At the DFT-r2SCAN level, tetragonal LaIrBH (space group P4/nmm) shows an energy of formation of -0.76 eV per atom.

According to DFT-r2SCAN, triclinic sodium iridium oxide (Na2IrO4) (space group P-1) has an energy of formation of -1.25 eV per atom.

At the DFT-r2SCAN level, α-B2O3 (space group P3121) shows an energy of formation of -2.54 eV per atom. When B2O3 (P3121) is measured, the formation enthalpy is -1272.8 kJ/mol (hexagonal, 298 K).

At the r2SCAN+U level, LiTlF4 (space group I41/a) shows an energy of formation of -2.44 eV per atom.

At the DFT-r2SCAN level, orthorhombic calcium gadolinium boride (CaGdB8) (space group Cmmm) shows an energy of formation of -0.55 eV per atom.

At the r2SCAN+rVV10 level, tetragonal BeSO4·4H2O (space group P-4m2) shows an energy of formation of -1.39 eV per atom. Experimentally, BeSO4(H2O)4 (I-4c2) has a formation enthalpy of -2412 kJ/mol (298 K).

At the DFT-r2SCAN level, cubic intermetallic ZrFeRh2 (space group Fm-3m) shows an energy of formation of -0.50 eV per atom.

At the DFT-r2SCAN level, hexagonal intermetallic MnPdAl (space group P63/mmc) shows an energy of formation of -0.61 eV per atom.

At the r2SCAN+D4 level, triclinic PCl3 (space group P-1) shows an energy of formation of -0.86 eV per atom.

According to DFT-r2SCAN, monoclinic cesium thallium oxide (CsTlO) (space group C2/m) has an energy of formation of -1.08 eV per atom.

At the DFT-r2SCAN level, La3BiO6 (space group P3m1) shows an energy of formation of -3.07 eV per atom.

According to DFT-r2SCAN, orthorhombic intermetallic CsSrBi (space group Pnma) has an energy of formation of -0.89 eV per atom.

At the DFT-r2SCAN level, rhombohedral cerium nitride (Ce2N) (space group R-3m) shows an energy of formation of -1.02 eV per atom.

At the DFT-r2SCAN level, BaCaTiGeO6 (space group R3m) shows an energy of formation of -2.89 eV per atom.

According to DFT-r2SCAN, zinc blende MnS has an energy of formation of -1.12 eV per atom. When it is measured, the formation enthalpy is -47.6 kcal/mol (β, sphalerite, 298 K).

At the r2SCAN+rVV10 level, monoclinic V3O2F4 (space group C2) shows an energy of formation of -3.02 eV per atom.